Relaxed structures from a DFT study of aniline adsorbed on AlN(10-10), with one NH2 on each top Al and one H on each top N

They can include metastable forms and reference structures, such as a clean host or a free molecule. Learned potentials proposed many of the starting structures, and made any amorphous part.

A slab (Al48C6H43N61), relaxed in r2SCAN+rVV10 with the first 72 atoms held:
158
Lattice="10.556 0 0 -4.6852 8.7729 0 0 0 35" pbc="T T F"
H 1.182 0.505 5
H 3.92 1.971 5
H 6.657 3.428 5
H -1.161 4.895 5
H 1.577 6.352 5
H 4.315 7.818 5
H 2.739 0.37 5.476
H 5.476 1.83 5.475
H 8.215 3.294 5.476
H 0.396 4.754 5.475
H 3.135 6.218 5.476
H 5.872 7.679 5.476
N 1.778 0.233 5.77
N 4.515 1.695 5.77
N 7.253 3.156 5.771
N -0.566 4.62 5.77
N 2.173 6.081 5.771
N 4.91 7.544 5.77
H 8.093 1.277 6.665
H 0.274 2.738 6.665
H 3.012 4.201 6.665
H 5.75 5.662 6.665
H -2.068 7.125 6.665
H 0.67 8.586 6.665
Al 1.391 0.721 7.49
Al 4.128 2.183 7.49
Al 6.866 3.645 7.49
Al -0.952 5.107 7.49
Al 1.786 6.569 7.49
Al 4.524 8.031 7.49
N 8.298 0.921 7.607
N 0.48 2.384 7.607
N 3.218 3.846 7.607
N 5.955 5.308 7.607
N -1.863 6.77 7.607
N 0.875 8.232 7.607
N 3.023 0.95 8.423
N 5.761 2.412 8.423
N -2.057 3.875 8.423
N 0.681 5.337 8.423
N 3.418 6.799 8.423
N -4.4 8.261 8.423
Al 6.633 0.752 8.457
Al 9.371 2.214 8.457
Al 1.553 3.676 8.457
Al 4.29 5.138 8.457
Al 7.028 6.6 8.457
Al -0.79 8.062 8.457
Al 0.003 0.001 10.213
N 6.924 0.212 10.232
Al 2.741 1.463 10.213
N -0.894 1.674 10.232
Al 5.479 2.925 10.213
N 1.843 3.136 10.232
Al -2.339 4.387 10.213
N 4.581 4.598 10.232
Al 0.398 5.849 10.213
N -3.237 6.06 10.232
Al 3.136 7.311 10.213
N -0.499 7.522 10.232
Al 5.278 0.001 11.131
N 1.648 0.213 11.116
Al 8.016 1.463 11.131
N 4.386 1.676 11.116
Al 0.198 2.925 11.131
N 7.124 3.138 11.116
Al 2.936 4.387 11.131
N -0.695 4.6 11.116
Al 5.673 5.849 11.131
N 2.043 6.062 11.116
Al -2.145 7.311 11.131
N 4.781 7.524 11.116
Al 1.37 0.732 12.905
N 8.293 0.944 12.919
Al 4.107 2.194 12.907
N 0.477 2.407 12.919
Al 6.844 3.656 12.907
N 3.214 3.868 12.921
Al -0.975 5.117 12.907
N 5.951 5.33 12.921
Al 1.762 6.579 12.905
N -1.867 6.792 12.92
Al 4.501 8.042 12.904
N 0.87 8.254 12.919
Al 6.646 0.733 13.82
N 3.015 0.943 13.806
Al -1.169 2.196 13.819
N 5.752 2.407 13.809
Al 1.568 3.655 13.824
N 8.488 3.868 13.81
Al 4.307 5.116 13.824
N 0.67 5.327 13.806
Al -3.511 6.579 13.821
N 3.409 6.788 13.799
Al -0.775 8.042 13.822
N -4.407 8.252 13.799
Al 10.541 0.025 15.569
N 6.923 0.218 15.605
Al 2.725 1.482 15.583
N -0.885 1.684 15.603
Al 5.463 2.94 15.589
N 1.851 3.141 15.614
Al 8.198 4.405 15.588
N 4.59 4.602 15.619
Al 0.379 5.869 15.58
N -3.232 6.065 15.615
Al 3.111 7.334 15.569
N -0.497 7.527 15.612
N 1.648 0.189 16.425
N 4.388 1.65 16.438
N 7.131 3.109 16.441
N -0.691 4.576 16.436
N 2.045 6.041 16.42
N 4.777 7.509 16.406
Al 8.043 1.436 16.538
Al 0.218 2.907 16.549
Al 2.949 4.378 16.544
Al 5.682 5.854 16.531
Al -2.128 7.303 16.544
Al 0.611 8.757 16.549
H 4.557 7.873 17.344
H 1.43 0.557 17.361
H 4.191 2.014 17.38
H 6.95 3.399 17.407
H -0.887 4.911 17.387
H 1.839 6.401 17.362
N 8.43 0.89 18.235
N 0.607 2.4 18.258
N 3.324 3.905 18.275
N 6.013 5.472 18.305
N -1.771 6.824 18.279
N 0.993 8.227 18.26
H 9.387 1.029 18.542
H 1.561 2.53 18.576
H 4.241 4.208 18.586
H 6.98 5.674 18.551
H -0.795 6.893 18.553
H 1.946 8.41 18.563
H 7.837 1.207 18.991
H -0.007 2.597 19.038
H 2.668 4.146 19.007
H 5.442 5.97 18.981
H -2.314 7.216 19.039
H 0.384 8.498 19.021
H 6.104 3.782 19.402
H -2.175 4.49 19.725
N 6.263 2.901 19.896
H 5.423 2.478 20.256
C 8.451 3.73 20.498
C 7.377 2.854 20.715
H -0.142 4.329 21.083
C -0.954 3.633 21.265
C 7.501 1.882 21.717
H 6.681 1.192 21.892
C -0.833 2.663 22.255
C 8.661 1.791 22.472
H 0.069 2.592 22.849
H 8.737 1.031 23.241

A slab (Al48C6H43N61), relaxed in r2SCAN+rVV10 with the first 72 atoms held:
158
Lattice="10.556 0 0 -4.6852 8.7729 0 0 0 35" pbc="T T F"
H 1.182 0.505 5
H 3.92 1.971 5
H 6.657 3.428 5
H -1.161 4.895 5
H 1.577 6.352 5
H 4.315 7.818 5
H 2.739 0.37 5.476
H 5.476 1.83 5.475
H 8.215 3.294 5.476
H 0.396 4.754 5.475
H 3.135 6.218 5.476
H 5.872 7.679 5.476
N 1.778 0.233 5.77
N 4.515 1.695 5.77
N 7.253 3.156 5.771
N -0.566 4.62 5.77
N 2.173 6.081 5.771
N 4.91 7.544 5.77
H 8.093 1.277 6.665
H 0.274 2.738 6.665
H 3.012 4.201 6.665
H 5.75 5.662 6.665
H -2.068 7.125 6.665
H 0.67 8.586 6.665
Al 1.391 0.721 7.49
Al 4.128 2.183 7.49
Al 6.866 3.645 7.49
Al -0.952 5.107 7.49
Al 1.786 6.569 7.49
Al 4.524 8.031 7.49
N 8.298 0.921 7.607
N 0.48 2.384 7.607
N 3.218 3.846 7.607
N 5.955 5.308 7.607
N -1.863 6.77 7.607
N 0.875 8.232 7.607
N 3.023 0.95 8.423
N 5.761 2.412 8.423
N -2.057 3.875 8.423
N 0.681 5.337 8.423
N 3.418 6.799 8.423
N -4.4 8.261 8.423
Al 6.633 0.752 8.457
Al 9.371 2.214 8.457
Al 1.553 3.676 8.457
Al 4.29 5.138 8.457
Al 7.028 6.6 8.457
Al -0.79 8.062 8.457
Al 0.003 0.001 10.213
N 6.924 0.212 10.232
Al 2.741 1.463 10.213
N -0.894 1.674 10.232
Al 5.479 2.925 10.213
N 1.843 3.136 10.232
Al -2.339 4.387 10.213
N 4.581 4.598 10.232
Al 0.398 5.849 10.213
N -3.237 6.06 10.232
Al 3.136 7.311 10.213
N -0.499 7.522 10.232
Al 5.278 0.001 11.131
N 1.648 0.213 11.116
Al 8.016 1.463 11.131
N 4.386 1.676 11.116
Al 0.198 2.925 11.131
N 7.124 3.138 11.116
Al 2.936 4.387 11.131
N -0.695 4.6 11.116
Al 5.673 5.849 11.131
N 2.043 6.062 11.116
Al -2.145 7.311 11.131
N 4.781 7.524 11.116
Al 1.369 0.731 12.904
N 8.294 0.944 12.919
Al 4.108 2.195 12.905
N 0.476 2.407 12.919
Al 6.846 3.656 12.907
N 3.215 3.869 12.919
Al -0.974 5.119 12.907
N 5.952 5.33 12.921
Al 1.763 6.58 12.906
N -1.866 6.792 12.921
Al 4.501 8.041 12.905
N 0.872 8.255 12.92
Al 6.65 0.732 13.822
N 3.017 0.941 13.799
Al -1.171 2.195 13.82
N 5.754 2.405 13.805
Al 1.569 3.658 13.819
N -2.065 3.87 13.809
Al 4.307 5.117 13.824
N 0.671 5.331 13.81
Al -3.511 6.578 13.824
N 3.408 6.79 13.806
Al -0.772 8.041 13.822
N 6.147 8.251 13.8
Al 10.536 0.023 15.571
N 6.928 0.217 15.611
Al 2.724 1.487 15.57
N -0.893 1.681 15.605
Al 5.464 2.945 15.582
N 1.854 3.147 15.603
Al 8.201 4.403 15.588
N 4.591 4.605 15.614
Al 0.382 5.868 15.588
N -3.227 6.065 15.619
Al 3.118 7.331 15.581
N -0.493 7.528 15.615
N 1.645 0.199 16.409
N 4.387 1.652 16.423
N 7.127 3.112 16.436
N -0.687 4.572 16.44
N 2.048 6.038 16.437
N 4.785 7.503 16.423
Al 8.036 1.447 16.549
Al 0.226 2.9 16.538
Al 2.958 4.369 16.549
Al 5.689 5.84 16.545
Al -2.134 7.315 16.532
Al 0.611 8.768 16.542
H 1.427 0.561 17.348
H 4.169 2.02 17.36
H 6.928 3.476 17.378
H -0.867 4.868 17.404
H 1.853 6.372 17.388
H 4.578 7.864 17.364
N 0.605 2.363 18.24
N 8.418 0.923 18.261
N 3.351 3.86 18.256
N 6.075 5.362 18.273
N -1.797 6.926 18.305
N 0.967 8.296 18.279
H 9.371 1.109 18.563
H 1.562 2.498 18.55
H 4.307 3.989 18.569
H 7 5.643 18.58
H -0.833 7.148 18.55
H 1.944 8.361 18.552
H 7.808 1.193 19.022
H 0.009 2.701 18.985
H 2.743 4.066 19.038
H 5.429 5.598 19.015
H -2.379 7.408 18.983
H 0.428 8.697 19.037
H -1.632 5.255 19.454
H 0.638 6.037 19.701
N -1.435 4.393 19.967
H 8.304 3.964 20.371
C 0.749 5.294 20.485
C -0.294 4.394 20.751
H 2.712 5.957 21.002
C 1.924 5.244 21.222
C -0.115 3.447 21.768
H -0.91 2.739 21.98
C 2.099 4.298 22.227
C 1.068 3.403 22.491
H 3.019 4.263 22.797
H 1.183 2.66 23.272

A slab (Al48C6H43N61), relaxed in r2SCAN+rVV10 with the first 72 atoms held:
158
Lattice="10.556 0 0 -4.6852 8.7729 0 0 0 35" pbc="T T F"
H 1.182 0.505 5
H 3.92 1.971 5
H 6.657 3.428 5
H -1.161 4.895 5
H 1.577 6.352 5
H 4.315 7.818 5
H 2.739 0.37 5.476
H 5.476 1.83 5.475
H 8.215 3.294 5.476
H 0.396 4.754 5.475
H 3.135 6.218 5.476
H 5.872 7.679 5.476
N 1.778 0.233 5.77
N 4.515 1.695 5.77
N 7.253 3.156 5.771
N -0.566 4.62 5.77
N 2.173 6.081 5.771
N 4.91 7.544 5.77
H 8.093 1.277 6.665
H 0.274 2.738 6.665
H 3.012 4.201 6.665
H 5.75 5.662 6.665
H -2.068 7.125 6.665
H 0.67 8.586 6.665
Al 1.391 0.721 7.49
Al 4.128 2.183 7.49
Al 6.866 3.645 7.49
Al -0.952 5.107 7.49
Al 1.786 6.569 7.49
Al 4.524 8.031 7.49
N 8.298 0.921 7.607
N 0.48 2.384 7.607
N 3.218 3.846 7.607
N 5.955 5.308 7.607
N -1.863 6.77 7.607
N 0.875 8.232 7.607
N 3.023 0.95 8.423
N 5.761 2.412 8.423
N -2.057 3.875 8.423
N 0.681 5.337 8.423
N 3.418 6.799 8.423
N -4.4 8.261 8.423
Al 6.633 0.752 8.457
Al 9.371 2.214 8.457
Al 1.553 3.676 8.457
Al 4.29 5.138 8.457
Al 7.028 6.6 8.457
Al -0.79 8.062 8.457
Al 0.003 0.001 10.213
N 6.924 0.212 10.232
Al 2.741 1.463 10.213
N -0.894 1.674 10.232
Al 5.479 2.925 10.213
N 1.843 3.136 10.232
Al -2.339 4.387 10.213
N 4.581 4.598 10.232
Al 0.398 5.849 10.213
N -3.237 6.06 10.232
Al 3.136 7.311 10.213
N -0.499 7.522 10.232
Al 5.278 0.001 11.131
N 1.648 0.213 11.116
Al 8.016 1.463 11.131
N 4.386 1.676 11.116
Al 0.198 2.925 11.131
N 7.124 3.138 11.116
Al 2.936 4.387 11.131
N -0.695 4.6 11.116
Al 5.673 5.849 11.131
N 2.043 6.062 11.116
Al -2.145 7.311 11.131
N 4.781 7.524 11.116
Al 1.37 0.732 12.904
N 8.294 0.944 12.919
Al 4.108 2.193 12.907
N 0.477 2.407 12.919
Al 6.845 3.656 12.907
N 3.214 3.867 12.919
Al -0.974 5.117 12.907
N 5.952 5.33 12.92
Al 1.762 6.579 12.905
N -1.865 6.792 12.92
Al 4.502 8.042 12.905
N 0.87 8.255 12.92
Al 6.648 0.732 13.821
N 3.016 0.942 13.805
Al -1.169 2.195 13.82
N 5.753 2.407 13.808
Al 1.57 3.656 13.822
N -2.067 3.868 13.81
Al 4.306 5.116 13.821
N 0.67 5.328 13.808
Al -3.509 6.579 13.821
N 3.408 6.788 13.799
Al -0.774 8.041 13.823
N -4.406 8.253 13.799
Al 10.54 0.026 15.569
N 6.924 0.218 15.608
Al 2.726 1.481 15.581
N -0.887 1.685 15.606
Al 5.465 2.942 15.587
N 1.856 3.142 15.61
Al 8.198 4.403 15.588
N 4.59 4.602 15.612
Al 0.381 5.869 15.584
N -3.228 6.065 15.613
Al 3.113 7.334 15.571
N -0.497 7.526 15.616
N 1.648 0.19 16.428
N 4.389 1.649 16.434
N 7.13 3.11 16.444
N -0.691 4.576 16.439
N 2.048 6.038 16.429
N 4.778 7.51 16.401
Al 8.041 1.438 16.549
Al 0.224 2.908 16.541
Al 2.957 4.373 16.546
Al 5.681 5.855 16.525
Al -2.13 7.3 16.546
Al 0.612 8.759 16.548
H 4.566 7.874 17.342
H 1.427 0.554 17.365
H 4.182 2.015 17.373
H 6.937 3.453 17.393
H -0.878 4.889 17.398
H 1.844 6.391 17.372
N 8.444 0.883 18.239
N 0.597 2.413 18.259
N 3.361 3.879 18.263
N 6.037 5.448 18.272
N -1.789 6.836 18.303
N 0.978 8.245 18.268
H 9.394 1.081 18.541
H 6.983 5.697 18.547
H 1.555 2.531 18.569
H 4.31 4.083 18.562
H -0.809 6.955 18.554
H 1.943 8.364 18.563
H 7.842 1.123 19.017
H -0.015 2.748 18.995
H 2.747 4.117 19.031
H 5.417 5.794 18.994
H -2.322 7.331 19.011
H 0.407 8.582 19.032
H 6.444 3.711 19.77
H -1.966 4.842 19.77
N -1.519 4.062 20.235
C 6.871 2.987 20.457
H 5.049 1.898 20.674
C 8.222 3.094 20.81
H -0.732 4.354 20.793
C 6.094 1.955 20.963
C 8.764 2.147 21.688
C 6.637 1.009 21.827
H -0.744 2.212 21.962
H 6.028 0.204 22.219
C 7.976 1.119 22.186
H 8.417 0.395 22.861

A slab (Al48C6H43N61), relaxed in r2SCAN+rVV10 with the first 72 atoms held:
158
Lattice="10.556 0 0 -4.6852 8.7729 0 0 0 35" pbc="T T F"
H 1.182 0.505 5
H 3.92 1.971 5
H 6.657 3.428 5
H -1.161 4.895 5
H 1.577 6.352 5
H 4.315 7.818 5
H 2.739 0.37 5.476
H 5.476 1.83 5.475
H 8.215 3.294 5.476
H 0.396 4.754 5.475
H 3.135 6.218 5.476
H 5.872 7.679 5.476
N 1.778 0.233 5.77
N 4.515 1.695 5.77
N 7.253 3.156 5.771
N -0.566 4.62 5.77
N 2.173 6.081 5.771
N 4.91 7.544 5.77
H 8.093 1.277 6.665
H 0.274 2.738 6.665
H 3.012 4.201 6.665
H 5.75 5.662 6.665
H -2.068 7.125 6.665
H 0.67 8.586 6.665
Al 1.391 0.721 7.49
Al 4.128 2.183 7.49
Al 6.866 3.645 7.49
Al -0.952 5.107 7.49
Al 1.786 6.569 7.49
Al 4.524 8.031 7.49
N 8.298 0.921 7.607
N 0.48 2.384 7.607
N 3.218 3.846 7.607
N 5.955 5.308 7.607
N -1.863 6.77 7.607
N 0.875 8.232 7.607
N 3.023 0.95 8.423
N 5.761 2.412 8.423
N -2.057 3.875 8.423
N 0.681 5.337 8.423
N 3.418 6.799 8.423
N -4.4 8.261 8.423
Al 6.633 0.752 8.457
Al 9.371 2.214 8.457
Al 1.553 3.676 8.457
Al 4.29 5.138 8.457
Al 7.028 6.6 8.457
Al -0.79 8.062 8.457
Al 0.003 0.001 10.213
N 6.924 0.212 10.232
Al 2.741 1.463 10.213
N -0.894 1.674 10.232
Al 5.479 2.925 10.213
N 1.843 3.136 10.232
Al -2.339 4.387 10.213
N 4.581 4.598 10.232
Al 0.398 5.849 10.213
N -3.237 6.06 10.232
Al 3.136 7.311 10.213
N -0.499 7.522 10.232
Al 5.278 0.001 11.131
N 1.648 0.213 11.116
Al 8.016 1.463 11.131
N 4.386 1.676 11.116
Al 0.198 2.925 11.131
N 7.124 3.138 11.116
Al 2.936 4.387 11.131
N -0.695 4.6 11.116
Al 5.673 5.849 11.131
N 2.043 6.062 11.116
Al -2.145 7.311 11.131
N 4.781 7.524 11.116
Al 1.369 0.732 12.907
N 8.295 0.944 12.921
Al 4.106 2.193 12.905
N 0.477 2.406 12.92
Al 6.844 3.656 12.905
N 3.214 3.868 12.919
Al -0.972 5.119 12.905
N 5.952 5.331 12.919
Al 1.765 6.581 12.906
N -1.865 6.794 12.919
Al 4.502 8.043 12.907
N 0.872 8.255 12.921
Al 6.65 0.73 13.824
N 3.014 0.942 13.806
Al -1.167 2.193 13.822
N 5.753 2.403 13.801
Al 1.57 3.656 13.822
N -2.064 3.865 13.8
Al 4.305 5.119 13.821
N 0.674 5.33 13.804
Al -3.511 6.583 13.819
N 3.411 6.794 13.808
Al -0.773 8.042 13.823
N -4.409 8.256 13.81
Al 10.543 0.02 15.588
N 6.934 0.217 15.618
Al 2.725 1.482 15.582
N -0.887 1.68 15.616
Al 5.457 2.947 15.573
N 1.85 3.141 15.611
Al -2.357 4.412 15.57
N 4.583 4.605 15.606
Al 0.384 5.87 15.58
N -3.227 6.071 15.603
Al 3.121 7.328 15.587
N -0.489 7.53 15.613
N 1.653 0.189 16.439
N 4.39 1.654 16.425
N 7.122 3.123 16.413
N -0.694 4.579 16.421
N 2.047 6.037 16.434
N 4.788 7.498 16.439
Al 8.028 1.464 16.534
Al 0.217 2.922 16.539
Al 2.956 4.372 16.549
Al 5.702 5.826 16.539
Al -2.121 7.292 16.549
Al 0.61 8.763 16.547
H 1.46 0.521 17.39
H 4.184 2.017 17.366
H 6.905 3.483 17.353
H -0.91 4.945 17.358
H 1.845 6.4 17.375
H 4.607 7.803 17.401
N 6.073 5.301 18.246
N 8.369 1.06 18.303
N 0.569 2.463 18.279
N 3.34 3.854 18.262
N -1.724 6.779 18.253
N 1 8.28 18.271
H 9.325 1.31 18.553
H 1.546 2.522 18.553
H 4.292 4.045 18.563
H 7.03 5.431 18.556
H -0.767 6.907 18.561
H 1.933 8.536 18.578
H 7.772 1.518 18.985
H 0.032 2.872 19.034
H 2.729 4.123 19.023
H 5.477 5.664 18.982
H -2.326 7 19.037
H 0.362 8.509 19.022
H 3.929 8.166 19.521
H 0.291 0.293 19.638
N 4.183 7.338 20.06
C -4.212 8.357 20.44
H 3.404 6.904 20.529
H 2.42 0.365 20.838
C 5.361 7.42 20.787
C -3.005 8.395 21.123
C 5.633 6.521 21.826
H 4.886 5.783 22.101
C -2.737 7.5 22.153
C 6.847 6.565 22.496
H -1.793 7.532 22.682
H 7.035 5.86 23.297
